Calculated properties

- 3-atom molybdenum nucleus on the surface of monolayer MoTe2, lowest-lying isomer found, unreacted with the support: rev-vdW-DF2 (remark: the same calculation in r2SCAN+rVV10 missed its lab check; an atom lies within the surface; includes the cost of raising sunken adatoms to the surface; the flat form isn't level) average adatom–adatom binding energy per atom of the cluster, isolated-adatom reference (positive = attractive) -0.66 eV
- bare m-HfO2(-111) surface, ligand transfer O* + CF4 → O-CF3* + F*, which hands F to a top Hf atom (originally bonded to 6 O), in-plane supercell area: 1.31 nm2: HSE06-D3(BJ)//r²SCAN+rVV10 (remark: not checked against measurements) activation energy from the adsorbed state 2.26 eV, relative energy of the transition state, with the separated reactants as zero 1.98 eV, reverse barrier 4.05 eV, effective barrier, defined as the largest rise from any state to a later state 2.26 eV
- diamond cubic Si, S_Si, defects of charge +2 at 1 × 10²⁰ cm⁻³, no scattering by free electrons or holes: HSE06 (partly with r²SCAN force constants) + T-matrix and Boltzmann transport (remark: the same calculation in r2SCAN missed its lab check on dopants that give free carriers; from a small supercell, whose images affect the defect strongly) average phonon-defect relaxation rate 1/τ at 1 THz, force-constant change only 0.026 ns⁻¹, average phonon-defect relaxation rate 1/τ at 1.5 THz, force-constant change only 0.14 ns⁻¹, average phonon-defect relaxation rate 1/τ at 2 THz, force-constant change only 0.50 ns⁻¹, average phonon-defect relaxation rate 1/τ at 3 THz, force-constant change only 3.6 ns⁻¹, average phonon-defect relaxation rate 1/τ at 4 THz, force-constant change only 29 ns⁻¹, average phonon-defect relaxation rate 1/τ at 6 THz, force-constant change only 32 ns⁻¹
- Ru in #194, unsupported (10-10) film with a thickness of 0.7 nm, made, 6 atomic layers thick, both Ru surface layers 0.78 Å above the subsurface layer as cut, current in the [1-210] direction at 300 K: PBEsol on rescaled r²SCAN geometries (remark: not checked against measurements; functionals differ widely on its moments) G_ball/W (ΔE_F = -0.2 eV) 14.8 G₀/nm, G_ball/W (ΔE_F = -0.1 eV) 16.1 G₀/nm, G_ball/W (ΔE_F = +0.1 eV) 15.1 G₀/nm, G_ball/W (ΔE_F = +0.2 eV) 14.3 G₀/nm
- gallium zinc oxide (amorphous, 2 Ga per 1 Zn), O atom (bonded to 2 Ga and 1 Zn; 3.95 Å from the defect) at an O vacancy holding one H (charge +1; as H on metal; the missing O was bonded to 2 Ga and 1 Zn; nearest metals Ga at 1.8 Å, Zn at 2.0 Å, Ga at 2.5 Å, Zn at 3.1 Å and Ga at 3.3 Å): HSE06 on r²SCAN geometries (remark: such values missed their lab check; a learned potential made the glass) ¹⁷O quadrupole coupling C_Q (eQV_zz/h) 6.25 MHz
- atomic Si adsorbed on Si-terminated ZrSi2(021) (axes c < a < b): rev-vdW-DF2 minimum Si(ads)-Si(surf) bond distance 2.29 Å, d_min(Si–Zr), adsorbate Si to surface Zr 3.04 Å
- Cu(111) (clean surface), ordered monolayer of the alkyne C10H18 (R-C≡CH → RCC* + ½ H2, R = octyl): BEEF-vdW on rev-vdW-DF2 geometries (remark: not checked against measurements; a small difference, which magnifies errors) differential reaction energy per molecule from 3.64 to 4.55 molecules/nm² (negative = favorable) -0.6 eV, differential reaction energy per molecule from 4.55 to 5.21 molecules/nm² (negative = favorable) 0.0 eV
- HF adsorbed on GaN(0001), with NH2 on three in four of the top Ga atoms and NH3 on the rest, coverage 0.95 per nm², intact: r²SCAN+rVV10 (remark: the slab has an unscreened polarization field; at best metastable, as a reacted form is lower in r2SCAN+rVV10) adsorption-induced deformation energy of the surface 0.37 eV, adsorbate distortion energy 0.44 eV, adsorbate-surface interaction energy relative to the deformed fragments -1.34 eV, nonlocal dispersion contribution to the adsorption energy -0.07 eV, change in zero-point energy upon adsorption 0.04 eV, largest harmonic wavenumber of the adsorbed species 1704 1/cm